Computed values

compound, case, method, remark, result
"loss of one H atom from adsorbed Rh(CH2CHCH2)(CO)2 to the Rh(111) surface, leaving Rh(CH2CHCH)(CO)2* and H*, at a CO precoverage of 7.9 per nm²", surface cell area 1.01 nm², RPBE//rev-vdW-DF2, "the barrier may be too high, as the path starts above the reactants' lowest state; the layer rearranges into a higher form than its reference, and a lower one may exist; the reactant is unbound in this method, so this means little", activation barrier relative to the adsorbed reactant 1.45 eV
the reaction Ru(dmbd)(CO)3* → Ru(dmbd)(CO)2* + CO* on Ru(0001) precovered with 3.8 NH per nm², "1.59 nm² cell, dmbd: 2,3-dimethylbutadiene", rev-vdW-DF2, this method missed its lab check on clean surfaces' barriers; a ligand is bound by another atom than usual, activation barrier relative to the adsorbed reactant 0.27 eV
reaction Ir(acac)(CO)2* → Ir(acac)(CO)* + CO* on Ir(111) precovered with 2.5 acac per nm², "1.61 nm² cell, acac: acetylacetonate", RPBE//rev-vdW-DF2, "the reactant is unbound in this method, so this means little; the top lies below the separated reactants or products", activation barrier relative to the adsorbed reactant -0.02 eV
reaction Cu(P(CH3)3)(Cp)* → Cu(P(CH3)3)* + (Cp)* on Al-terminated θ-CuAl2(001) precovered with 6.6 CH3 per nm², surface cell area 1.83 nm², r2SCAN+rVV10//rev-vdW-DF2, "the same calculation in rev-vdW-DF2 missed its lab check on clean surfaces' barriers; the surface itself rearranges; the saddle has no imaginary mode on a rigid slab; the layer rearranges into a higher form than its reference, and a lower one may exist", activation barrier relative to the adsorbed reactant 0.12 eV
elementary step MoO2I2* → MoO2I* + I* on I-covered Mo(321) with 5.4 preadsorbed I atoms per nm², surface cell area 1.11 nm², RPBE//rev-vdW-DF2, "the layer rearranges into a higher form than its reference, and a lower one may exist; the saddle has no imaginary mode on a rigid slab", activation barrier relative to the adsorbed reactant 1.40 eV
Al(CH3)2Cl* dissociation into Al(CH3)2* and Cl* on Al-terminated Al3Ta(110) with 8.6 preadsorbed C atoms per nm², surface cell area 1.4 nm², rev-vdW-DF2, this method missed its lab check on clean surfaces' barriers; the surface itself rearranges; an adsorbed state may be short-lived; it may split as it lands; the layer has a lower arrangement that the search missed; may include a further rebuilding of the surface; further bonds break past the saddle, activation barrier relative to the adsorbed reactant 0.45 eV
"SiCl4* → SiCl3* + Cl* on CoSi2(111), Si-terminated, 3.4 acac nm⁻² precoverage", "1.49 nm² cell, acac: acetylacetonate", RPBE//rev-vdW-DF2, "the surface itself rearranges; the layer rearranges into a lower form than its reference; the layer has a lower arrangement that the search missed; the barrier may be too high, as the path starts above the reactants' lowest state; counts from the reactant's rearranged layer; the top may be too high, as its layer is in a higher form than the reactant's; the barrier may be too low, as DFT didn't follow the whole path; the reactant is unbound in this method, so this means little", activation barrier relative to the adsorbed reactant 1.90 eV
dissociation of adsorbed CHOH into adsorbed HCO and H on the Al/Ru-terminated RuAl(110) surface, -, RPBE//rev-vdW-DF2, further bonds break past the saddle, activation barrier relative to the adsorbed reactant 0.56 eV
the reaction SiH3Cl* → SiH2Cl* + H* on Si-terminated tetragonal MoSi2(112) precovered with 4.0 N(CH3)2 per nm², 1.24 nm² cell, r2SCAN+rVV10//rev-vdW-DF2, the same calculation in rev-vdW-DF2 missed its lab check on clean surfaces' barriers, activation barrier relative to the adsorbed reactant 0.73 eV; reverse barrier referenced to the products adsorbed separately 1.28 eV; apparent activation energy relative to the gas-phase reactant 0.39 eV
"conversion of cyclo[C(CH3)(SiH2)CHCHCHCH]* to cyclo[C(CH3)(SiH)CHCHCHCH]* plus H* on the (210)-oriented, Si-terminated HfSi slab (axes b < c < a)", -, RPBE//rev-vdW-DF2, -, activation barrier relative to the adsorbed reactant 0.09 eV
"surface reaction Si2H6* → SiH3SiH2* + H* on CsCl-type RuSi (110), Ru/Si-terminated, carrying 7.2 Cl per nm² beforehand", surface cell area 0.97 nm², r2SCAN+rVV10//rev-vdW-DF2, "the same calculation in rev-vdW-DF2 missed its lab check on clean surfaces' barriers; the surface itself rearranges; the layer rearranges into a higher form than its reference, and a lower one may exist", "activation barrier relative to the adsorbed reactant 0.86 eV; transition-state energy relative to that on the clean surface, both referenced to the gas phase 1.53 eV"
CH3NHCH2CH2N(CH3)CH3_ads → CH3N(CH3)CH2CH2NCH3_ads + H_ads on aluminum-terminated Ni2Al3(10-11), -, rev-vdW-DF2, this method missed its lab check, activation barrier relative to the adsorbed reactant 0.68 eV; apparent activation energy relative to the gas-phase reactant -1.21 eV
TiF3* → TiF2* + F* on the Si/Ti-terminated C54-TiSi2(131) surface (lattice parameters a < b < c), -, RPBE//rev-vdW-DF2, -, activation barrier relative to the adsorbed reactant 1.04 eV
reaction SiH3CH3* → CH3* + SiH3* on the Ni/Si termination of NiSi(111) precovered by acac at 1.9 per nm², "1.54 nm² cell, acac: acetylacetonate", optB88-vdW//rev-vdW-DF2, "the same calculation in rev-vdW-DF2 missed its lab check on clean surfaces' barriers; only an estimate, as no saddle converged", activation barrier relative to the adsorbed reactant 1.61 eV; reverse barrier referenced to the products adsorbed separately 2.47 eV; apparent activation energy relative to the gas-phase reactant 1.10 eV
the reaction CH3CHCH* → CH2CHCH* + H* on Al/Cu-terminated η2-CuAl(001) (axes b < c < a), -, optB88-vdW//rev-vdW-DF2, the same calculation in rev-vdW-DF2 missed its lab check, activation barrier relative to the adsorbed reactant 1.11 eV
*Al(CH2CHCH2)(C2H5)2 → *Al(C2H5)2 + *CH2CHCH2 on the Al-terminated (100) facet of NiAl, -, RPBE//rev-vdW-DF2, -, activation barrier relative to the adsorbed reactant 0.02 eV; apparent activation energy relative to the gas-phase reactant -1.20 eV